{"formula": "BaZnSiO₄(101̄0)", "sg": "P6₃", "xc": "r2SCAN meta-GGA", "surface energy [J/m2]": 0.99}
{"formula": "Ca₃Al₂Ge₂(001)", "sg": "Immm", "xc": "r2SCAN meta-GGA", "surface energy [J/m2]": 0.54}
{"formula": "NiB144O23", "sg": "P3m1", "xc": "r2SCAN meta-GGA", "total magnetic moment per atom [μB/atom]": 0.00}
{"formula": "Ti₂TcFe", "sg": "P4/mmm", "xc": "r2SCAN meta-GGA", "highest magnetic moment on any atom [Bohr magnetons]": 2.04, "spontaneous magnetization [T]": 0.17, "Fermi-level spin polarization magnitude [%]": 48, "energy advantage of parallel spin alignment over the best alternative arrangement [meV per magnetic atom]": 11}
{"formula": "AgTa2Re2O12", "sg": "C2", "xc": "r2SCAN meta-GGA", "total magnetic moment per atom [μB/atom]": 0.00}
{"formula": "Y2PbSnGe2", "sg": "Pmmn", "case": "(001) surface, slab: large", "xc": "the study of adsorption in HSE06+D4 (starting from r2SCAN's structures)", "HSE06+D4 adsorption energy of oxygen [eV]": 1.16}
{"formula": "NaAlGeO4", "sg": "I-4", "xc": "HSE06 hybrid DFT", "calculated lowest direct bandgap [eV]": 6.08, "D_calc [g cm⁻³]": 3.12, "energy relative to the most stable decomposition products [meV/atom]": 19}
{"formula": "Co₃B(111)", "sg": "Pnma", "xc": "r2SCAN meta-GGA", "work function Φ [eV]": 4.53}
{"formula": "PtRhO₄(102̄)", "sg": "P2/m", "xc": "r2SCAN meta-GGA", "work function Φ [eV]": 6.22}
{"formula": "Zr₈N₇", "sg": "Fm3̄m", "xc": "r2SCAN meta-GGA", "formation energy per atom [eV/atom]": -1.83}
{"formula": "Ni₈In₇SnO₂₄", "sg": "R3", "xc": "r2SCAN meta-GGA", "total magnetic moment per atom [μB/atom]": 0.23}
{"formula": "Re₅Pd₂", "sg": "R3̄m", "xc": "r2SCAN meta-GGA", "mean atomic volume [Å^3/atom]": 14.7}
{"formula": "CuNb₈Si₂S₁₆F₆", "sg": "R3m", "xc": "vdW-DF3-opt2", "mean atomic volume [Å^3/atom]": 19.5}
{"formula": "MgGaAlTe₄", "sg": "I4̄", "xc": "r2SCAN+rVV10", "shear elastic modulus [GPa]": 17, "Young's modulus E [GPa]": 43}
{"formula": "NdOsGeSi2", "sg": "I4mm", "xc": "r2SCAN meta-GGA", "formation energy per atom [eV/atom]": -0.62}
{"formula": "MgNb₇V₇AsO₃₂", "sg": "P1", "xc": "r2SCAN+U", "remark": "the magnetic order is undecided", "total magnetic moment per atom [μB/atom]": 0.10}